First-principles data

formula & space group & case & theory & remark & isotropic ¹⁷O hyperfine constant A_iso [MHz] & anisotropic ¹⁷O hyperfine coupling constant b (A∥ = a + 2b) [MHz] & Voronoi atomic spin population ρ [electrons] \\
\hline
α-quartz silica & P3221, no. 154 & F in an interstitial position complexed with Al incorporated on the Si sublattice, charge +1, spin 1/2, about C1 symmetry, nucleus: O with 1 Si at 1.66 Å and 1 Al at 1.74 Å, with the most spin & DD-PBE0 on HSE06 geometries & a lower, rearranged state exists; HSE06, which gave the structure, may spread the hole too far & -55.8 & -112 & 0.715 \\